According to DFT-PBE, B2 RuTi (Pm-3m) has a D(E) averaged from about 0.2 eV below to about 0.2 eV above E<sub>F</sub> of 0.272 states/eV per atom, an average electron speed at the Fermi level of 6.324 10⁵ m/s, a polycrystalline shear modulus in the Voigt-Reuss-Hill approximation of 108.1 GPa, a VRH Young's modulus of 277.8 GPa, a c<sub>11</sub> of 414.1 GPa and a c<sub>12</sub> of 114.9 GPa.
According to PW91, ordered MgSnSe<sub>1.5</sub>S<sub>0.5</sub> (No. 139) (pressurized to 1 GPa) (remark: doubtful) has a D(E) averaged from about 0.2 eV below to about 0.2 eV above E<sub>F</sub> of 0.072 states/eV per atom.
At the DFT-PBE level, Pb<sub>2</sub>Cd<sub>2</sub>CuAu (No. 22) (uniaxially strained by -1.5% along [001]) shows a D(E) averaged from about 0.2 eV below to about 0.2 eV above E<sub>F</sub> of 0.353 states/eV per atom and an E(ε) − E(0) of 0.674 meV atom⁻¹.
According to DFT (r2SCAN), ZrSnSe4 (P-4m2) has a D(E) averaged from about 0.2 eV below to about 0.2 eV above E<sub>F</sub> of 0.151 states/eV per atom.
According to rSCAN, rock-salt TaC has a D(E) averaged from about 0.2 eV below to about 0.2 eV above E<sub>F</sub> of 0.304 states/eV per atom and an average electron speed at the Fermi level of 9.984 10⁵ m/s.
According to DFT-PBE, cubic Laves phase Mg<sub>2</sub>La has a D(E) averaged from about 0.2 eV below to about 0.2 eV above E<sub>F</sub> of 0.957 states/eV per atom.
Measurements on Ag (Fm-3m) find a shear modulus of 28 GPa (single crystal), a Young's modulus of 80 GPa (fcc), a C11 of 122 GPa (fcc) and a C12 of 93.4 GPa (A1, single crystal, 298 K, adiabatic). According to DFT-PBEsol, 3C-Ag has a D(E) averaged from about 0.2 eV below to about 0.2 eV above E<sub>F</sub> of 0.262 states/eV per atom, an average electron speed at the Fermi level of 14.22 10⁵ m/s, a polycrystalline shear modulus in the Voigt-Reuss-Hill approximation of 35.27 GPa, a VRH Young's modulus of 96.29 GPa, a c<sub>11</sub> of 143.9 GPa and a c<sub>12</sub> of 106.5 GPa.
At the vdW-DF-cx level, Ni<sub>2</sub>CaSi<sub>2</sub> (No. 139) shows a D(E) averaged from about 0.2 eV below to about 0.2 eV above E<sub>F</sub> of 0.579 states/eV per atom.
According to DFT-PBE, Bi<sub>4</sub>Au (No. 68) (at the lattice parameters of AuSn<sub>4</sub>) has a D(E) averaged from about 0.2 eV below to about 0.2 eV above E<sub>F</sub> of 0.486 states/eV per atom.
In the lab, unstrained FeBr2 (hexagonal, P-3m1) shows an ordered moment of 4.4 μB (for Fe, neutron diffraction). According to DFT (LDA), CdI2-type FeBr<sub>2</sub> (uniaxially strained by +0.5% along [11-20]) has a D(E) averaged from about 0.2 eV below to about 0.2 eV above E<sub>F</sub> of 0.866 states/eV per atom, an average electron speed at the Fermi level of 1.222 10⁵ m/s, a spin polarization ratio near the Fermi energy of -99.98 %, a largest on-site spin moment of 3.474 Bohr magnetons, an E(ε) − E(0) of 0.165 meV atom⁻¹ and a uniaxial normal stress (compression negative) of 0.353 GPa.
At the DFT-PBE level, NbZrCN (No. 123) (+2.4% equibiaxial strain in (001)) shows a D(E) averaged from about 0.2 eV below to about 0.2 eV above E<sub>F</sub> of 0.372 states/eV per atom and an average electron speed at the Fermi level of 7.717 10⁵ m/s.
According to WC, cubic double perovskite OsCaBa<sub>2</sub>O<sub>6</sub> (pressurized to 3 GPa) has a D(E) averaged from about 0.2 eV below to about 0.2 eV above E<sub>F</sub> of 0.533 states/eV per atom, a spin polarization ratio near the Fermi energy of 51.45 % and a largest on-site spin moment of 0.864 Bohr magnetons.
At the DFT-PBE level, TlCuO<sub>2</sub> (No. 166) (at the lattice parameters of NaTlO<sub>2</sub>) shows a D(E) averaged from about 0.2 eV below to about 0.2 eV above E<sub>F</sub> of 0.760 states/eV per atom and an average electron speed at the Fermi level of 2.607 10⁵ m/s.
At the PW91 level, GaTlPAs (No. 160) (remark: doubtful) shows a D(E) averaged from about 0.2 eV below to about 0.2 eV above E<sub>F</sub> of 0.060 states/eV per atom.
According to DFT-PBEsol, C15 NbCo2 (Fd-3m) (-1% biaxial strain in the (001) plane) has a D(E) averaged from about 0.2 eV below to about 0.2 eV above E<sub>F</sub> of 1.629 states/eV per atom.
According to vdW-DF-cx, Ni<sub>3</sub>PdPt<sub>2</sub>Fe<sub>2</sub> (No. 25) has a D(E) averaged from about 0.2 eV below to about 0.2 eV above E<sub>F</sub> of 0.844 states/eV per atom, a spin polarization ratio near the Fermi energy of -56.73 % and a largest on-site spin moment of 3.022 Bohr magnetons.
According to RPBE, NiPt<sub>3</sub>GeSi<sub>3</sub> (No. 6) (uniaxially strained by +2% along [100]) has a D(E) averaged from about 0.2 eV below to about 0.2 eV above E<sub>F</sub> of 0.275 states/eV per atom.
At the revTPSS level, Ni<sub>2</sub>CdSi (No. 194) shows a D(E) averaged from about 0.2 eV below to about 0.2 eV above E<sub>F</sub> of 0.481 states/eV per atom.
According to DFT (LDA), PtSnSe<sub>4</sub> (No. 164) (-0.5% equibiaxial strain in (0001)) has a D(E) averaged from about 0.2 eV below to about 0.2 eV above E<sub>F</sub> of 0.171 states/eV per atom.
According to DFT-PBEsol, NiFeBi<sub>2</sub>O<sub>6</sub> (No. 146) (+2.25% uniaxial deformation along [0001], cell otherwise fixed) has a D(E) averaged from about 0.2 eV below to about 0.2 eV above E<sub>F</sub> of 0.494 states/eV per atom, a spin polarization ratio near the Fermi energy of -97.82 %, a largest on-site spin moment of 1.981 Bohr magnetons, an E(ε) − E(0) of 2.480 meV atom⁻¹ and a uniaxial normal stress (compression negative) of 3.401 GPa.
According to DFT-PBEsol, rock-salt NbC (No. 225) (+2.25% equibiaxial strain in (001)) has a D(E) averaged from about 0.2 eV below to about 0.2 eV above E<sub>F</sub> of 0.387 states/eV per atom and an average electron speed at the Fermi level of 7.775 10⁵ m/s.
According to BLYP, IrPd<sub>5</sub>GeSi<sub>2</sub> (No. 38) has a D(E) averaged from about 0.2 eV below to about 0.2 eV above E<sub>F</sub> of 0.360 states/eV per atom.
At the LDA (VWN) level, Au<sub>2</sub>PtMn<sub>3</sub>Sb<sub>3</sub> (No. 156) shows a D(E) averaged from about 0.2 eV below to about 0.2 eV above E<sub>F</sub> of 0.371 states/eV per atom, a spin polarization ratio near the Fermi energy of -11.12 % and a largest on-site spin moment of 3.969 Bohr magnetons.
At the DFT (r2SCAN) level, face-centered cubic Ru shows a D(E) averaged from about 0.2 eV below to about 0.2 eV above E<sub>F</sub> of 1.055 states/eV per atom and an average electron speed at the Fermi level of 6.921 10⁵ m/s.
According to DFT-PBEsol, Co<sub>3</sub>RuSi<sub>4</sub> (No. 146) has a D(E) averaged from about 0.2 eV below to about 0.2 eV above E<sub>F</sub> of 0.594 states/eV per atom, a spin polarization ratio near the Fermi energy of -38.45 % and a largest on-site spin moment of 0.256 Bohr magnetons.
At the DFT (r2SCAN) level, NiAl5 (C2/m) (+1.5% biaxial strain in the (001) plane) shows a D(E) averaged from about 0.2 eV below to about 0.2 eV above E<sub>F</sub> of 0.363 states/eV per atom and a mean in-plane stress (negative in compression) of 2.927 GPa.
According to LAK, WSiC2 (P3m1) (+4.5% shear strain between [1-100] and [0001]) has a D(E) averaged from about 0.2 eV below to about 0.2 eV above E<sub>F</sub> of 0.308 states/eV per atom.
At the rev-vdW-DF2 level, VAsI (No. 187) shows a D(E) averaged from about 0.2 eV below to about 0.2 eV above E<sub>F</sub> of 0.699 states/eV per atom, a spin polarization ratio near the Fermi energy of 82.85 % and a largest on-site spin moment of 2.561 Bohr magnetons.
According to WC, NaSb (No. 123) (-1% equibiaxial strain in (001)) has a D(E) averaged from about 0.2 eV below to about 0.2 eV above E<sub>F</sub> of 0.290 states/eV per atom and an average electron speed at the Fermi level of 11.96 10⁵ m/s.
At the DFT-PBEsol level, AsNbSe<sub>2</sub>Te<sub>2</sub> (No. 187) shows a D(E) averaged from about 0.2 eV below to about 0.2 eV above E<sub>F</sub> of 0.700 states/eV per atom.
At the PBE+D3(BJ) level, HgPBr (No. 8) (-0.75% equibiaxial strain in (001)) shows a D(E) averaged from about 0.2 eV below to about 0.2 eV above E<sub>F</sub> of 0.131 states/eV per atom, an E(ε) − E(0) of 1.004 meV atom⁻¹ and a mean in-plane stress (negative in compression) of -0.756 GPa.
According to DFT-PBEsol, HfRhGe (P-62m) (-1% biaxial strain in the (0001) plane) has a D(E) averaged from about 0.2 eV below to about 0.2 eV above E<sub>F</sub> of 0.591 states/eV per atom, an E(ε) − E(0) of 2.402 meV atom⁻¹ and a mean in-plane stress (negative in compression) of -2.691 GPa.